Simulation summary

GGA-PBEsol gives W2VN3 (space group P-6m2) (remark: without LO-TO splitting) an ω_max(Γ) of 573 cm^-1. LDA gives rock-salt BaS (space group Fm-3m) (at 0.5 GPa) a birefringence (ne − no) of 0.000. GGA-PBEsol predicts that the lutetium copper sulfide LuCuS2 (space group P3m1) has an elastic stiffness c33 of 160.0 GPa, an elastic stiffness c44 of 27.90 GPa, a Poisson's ratio (Voigt–Reuss–Hill average) of 0.310, a longitudinal sound speed in the polycrystalline material of 4.588 km/s, a polycrystalline shear wave velocity of 2.409 km/s and a Debye temperature derived from elastic moduli of 301.8 K. GGA-PBEsol predicts that magnesium orthosilicate (space group Fd-3m) (-0.8% biaxial strain in the (001) plane) has a lowest zone-center optical phonon frequency (negative if imaginary) of 201.3 cm^-1, a κl,avg (300 K) of 34.49 W/mK, a lattice thermal conductivity κ⊥ (normal to c) at room temperature of 35.33 W/mK, a lattice thermal conductivity κL along c at room temperature of 32.83 W/mK and a direction-averaged lattice contribution to the thermal conductivity at room temperature with every element isotopically pure of 35.58 W/mK. When unstrained Mg2SiO4 (Pnma) is measured, the thermal conductivity is 0.034 W/(cm K) (ceramic, 298 K, sintered, bulk density 2.8 g/cm3). When unstrained Mg2SiO4 (forsterite, Pnma) is measured, the thermal conductivity is 5.573 W/(m K) and the thermal conductivity is 3.3 W/(m K) (ceramic).